DFT results

[DFT-PBEsol] tetragonal TiPd2 [I4/mmm], Cd_{Ti} center, sublattice concentration 1/9: density of states within about 0.4 eV of the Fermi level = 0.629 states/eV per atom
[HISS] rhombohedral SrNiAl2 [R-3m]: density of states within about 0.4 eV of the Fermi level = 0.532 states/eV per atom
[DFT (LDA)] rhombohedral Th3Pt4 [R-3], Vac_{Pt}[0] center (site 3 of 3), 28 atoms per supercell: density of states within about 0.4 eV of the Fermi level = 0.727 states/eV per atom
[rev-vdW-DF2] Ta2CSeTe [P3m1]: density of states within about 0.4 eV of the Fermi level = 0.231 states/eV per atom
[WC] tetragonal BaCo2P4 [I4/mmm], Cu_{Co} center, sublattice concentration 1/8: density of states within about 0.4 eV of the Fermi level = 0.566 states/eV per atom
[MN12-SX] hexagonal Mg5Ni [P-62m], Mg_{Ni}[0] center, 36 atoms per supercell: density of states within about 0.4 eV of the Fermi level = 0.321 states/eV per atom
[DFT-HSE06] Pd2B [Pnnm], Ti substituting for Pd, 1 in 16: density of states within about 0.4 eV of the Fermi level = 0.215 states/eV per atom
[r2SCAN+SOC] TiMoReS6, Vac_{S}[0] center (next to 2 Mo and 1 Ti) in a sheet, 27 atoms per supercell: density of states within about 0.4 eV of the Fermi level = 0.229 states/eV per atom
[DFT-r2SCAN] tetragonal Ca2BiAs [P4/mmm], Sn_{Bi} center, sublattice concentration 1/8: density of states within about 0.4 eV of the Fermi level = 0.386 states/eV per atom
[DFT-r2SCAN] tetragonal VPt12Au3 [P4/mmm], Va_{Pt}[0] center (site 1 of 5), 32 atoms per supercell: density of states within about 0.4 eV of the Fermi level = 0.980 states/eV per atom
[DFT (LDA)] tetragonal AuCu2GaTe4 [I-42m], Cd_{Ga} center, sublattice concentration 1/4: density of states within about 0.4 eV of the Fermi level = 0.559 states/eV per atom
[r2SCAN+SOC] rhombohedral La3Ru2 [R-3c]: density of states within about 0.4 eV of the Fermi level = 0.602 states/eV per atom